Calculated properties

According to transition-state theory on HSE06-D3(BJ)//r2SCAN+rVV10 with a CCSD(T) cluster correction, the reaction Si-H* + AlMeCl2 → Si-AlCl2* + CH4 (ligand exchange on a hydrogen-ended surface) on hydrogen-passivated Si(100)-2×1 surface with one H bonded to each dimer Si atom (1.18 nm² cell) (remark: not checked against measurements) has a log10 of the barrier-crossing rate in s⁻¹ per vacant site from the gas phase at 100 °C and 1 Torr of -11.6, a log10 of the barrier-crossing rate in s⁻¹ per vacant site from the gas phase at 200 °C and 1 Torr of -8.9, a log10 of the barrier-crossing rate in s⁻¹ per vacant site from the gas phase at 300 °C and 1 Torr of -7.2, a log10 of the barrier-crossing rate in s⁻¹ per vacant site from the gas phase at 400 °C and 1 Torr of -5.9, a log_10 k(100 °C) for barrier crossing by the adsorbed reactant (k in s⁻¹) of -9.0 and a log_10 k(200 °C) for barrier crossing by the adsorbed reactant (k in s⁻¹) of -4.5. At the transition-state theory on HSE06-D3(BJ)//r2SCAN+rVV10 level, the reaction O-AlMeCl* + H2O2 → O-AlCl(OMe)* + H2O (oxidant's insertion; following O-H* + AlMe2Cl → O-AlMeCl* + CH4; the grafted Al is bonded to one O and one OH of the surface) on OH-terminated α-cristobalite SiO₂(101) with 4.9 OH nm⁻² as single silanols (1.63 nm² cell) (remark: not checked against measurements; a higher saddle may lie on the way) shows a log10 of the barrier-crossing rate in s⁻¹ per vacant site from the gas phase at 100 °C and 1 Torr of -9.8, a log10 of the barrier-crossing rate in s⁻¹ per vacant site from the gas phase at 200 °C and 1 Torr of -7.5, a log10 of the barrier-crossing rate in s⁻¹ per vacant site from the gas phase at 300 °C and 1 Torr of -5.9, a log10 of the barrier-crossing rate in s⁻¹ per vacant site from the gas phase at 400 °C and 1 Torr of -4.8, a log_10 k(100 °C) for barrier crossing by the adsorbed reactant (k in s⁻¹) of -8.8 and a log_10 k(200 °C) for barrier crossing by the adsorbed reactant (k in s⁻¹) of -4.2. At the transition-state theory on r2SCAN+rVV10 level, the reaction Si2Cl6(g) → SiCl3* + SiCl3* (dissociative adsorption) at the two atoms of one dimer (bare Ge and bare Ge) on otherwise H-passivated Ge(001)-2×1 surface (2.56 nm² cell) (remark: this method missed its lab check on barriers; a higher saddle may lie on the way; a lower path may exist; other bonds change too) shows a log10 r (r in s⁻¹ per free site), from the gas phase at 1 Torr and 300 °C of -3.7, a log10 r (r in s⁻¹ per free site), from the gas phase at 1 Torr and 400 °C of -3.1 and a log10 r (r in s⁻¹ per free site), from the gas phase at 1 Torr and 500 °C of -2.7. According to transition-state theory on r2SCAN+rVV10, the reaction SiH4(g) + H* → SiH3* + H2(g) (exchange with a surface group; the molecule's H atom bonds to the surface group's H atom, and the rest of the molecule stays on the surface) at a surface N atom on InN(0001̄):H (H on three top atoms in four, 1.30 nm² cell) (remark: not checked against measurements) has a log10 r (r in s⁻¹ per free site), from the gas phase at 1 Torr and 400 °C of 2.4, a log10 r (r in s⁻¹ per free site), from the gas phase at 1 Torr and 550 °C of 2.5, a log10 r (r in s⁻¹ per free site), from the gas phase at 1 Torr and 700 °C of 2.6, a base-10 logarithm of the rate constant (s⁻¹) at 400 °C, with the adsorbed state as the initial state of 8.5, a base-10 logarithm of the rate constant (s⁻¹) at 550 °C, with the adsorbed state as the initial state of 9.5 and a base-10 logarithm of the rate constant (s⁻¹) at 700 °C, with the adsorbed state as the initial state of 10.1. According to transition-state theory on RPBE//r2SCAN+rVV10, the etch step (*N)HfF3 + HCl(g) → *NH + HfClF3(g) (HCl breaking the last Hf-N back bond; once the site has reacted with 2 HF; Hf in place of the reacting Si atom; the site also has a dative bond to *NH2) on beta-Si₃N₄ (0001) surface bearing 6.0 NH₂ and 6.0 NH per nm² (1.50 nm² cell) (remark: r2SCAN+rVV10 missed its lab check on barriers; a higher saddle may lie on the way) has a log10 r (r in s⁻¹ per free site) from the gas phase at 1 Torr, 250 °C of -9.4, a log10 r (r in s⁻¹ per free site) from the gas phase at 1 Torr, 600 °C of -4.8, a base-10 logarithm of the forward rate constant in s⁻¹ at 25 °C, with the adsorbed state as the initial state of -12.8, a base-10 logarithm of the forward rate constant in s⁻¹ at 250 °C, with the adsorbed state as the initial state of -1.9 and a base-10 logarithm of the forward rate constant in s⁻¹ at 600 °C, with the adsorbed state as the initial state of 4.0. At the transition-state theory on RPBE//r2SCAN+rVV10 level, the reaction O-H* + AlMe3 → O-AlMe2* + CH4 (first ligand exchange) on Si₀.₅Ge₀.₅(100), with OH on each dimer's Si and H on its Ge, on alternate sides of the row (1.22 nm² cell) (remark: r2SCAN+rVV10 missed its lab check on barriers; one random arrangement of the alloy) shows a log10 r (r in s⁻¹ per free site), from the gas phase at 1 Torr and 400 °C of -3.1 and a base-10 logarithm of the rate constant (s⁻¹) at 100 °C, with the adsorbed state as the initial state of 8.0. According to transition-state theory on r2SCAN+rVV10, the ligand transfer F* + SiFCl3 → Cl* + SiF2Cl2, which hands Cl to a top Zn atom (originally bonded to 4 F and 1 O) on fluorine-passivated wurtzite ZnO(101̄0) with 11.9 fluorine atoms per nm² (1.34 nm² cell) (remark: this method missed its lab check on barriers; the surface is metastable, as it has a lower form) has a log10 r (r in s⁻¹ per free site) from the gas phase at 1 Torr, 150 °C of 1.0, a log10 r (r in s⁻¹ per free site) from the gas phase at 1 Torr, 250 °C of 1.0, a log10 r (r in s⁻¹ per free site) from the gas phase at 1 Torr, 350 °C of 1.0, a base-10 logarithm of the forward rate constant in s⁻¹ at 150 °C, with the adsorbed state as the initial state of 6.6, a base-10 logarithm of the forward rate constant in s⁻¹ at 250 °C, with the adsorbed state as the initial state of 7.6 and a base-10 logarithm of the forward rate constant in s⁻¹ at 350 °C, with the adsorbed state as the initial state of 8.3. At the transition-state theory on HSE06-D3(BJ)//r2SCAN+rVV10 level, the ligand transfer O* + SOF2 → O-SOF* + F*, which hands F to a top Mo atom (originally bonded to 6 O) on bare α-MoO3(010) (1.29 nm² cell) (remark: not checked against measurements; the slab may be too thin) shows a log10 r (r in s⁻¹ per free site) from the gas phase at 1 Torr, 150 °C of -20.9, a log10 r (r in s⁻¹ per free site) from the gas phase at 1 Torr, 250 °C of -16.7, a log10 r (r in s⁻¹ per free site) from the gas phase at 1 Torr, 350 °C of -13.8, a base-10 logarithm of the forward rate constant in s⁻¹ at 150 °C, with the adsorbed state as the initial state of -11.5, a base-10 logarithm of the forward rate constant in s⁻¹ at 250 °C, with the adsorbed state as the initial state of -7.0 and a base-10 logarithm of the forward rate constant in s⁻¹ at 350 °C, with the adsorbed state as the initial state of -4.0.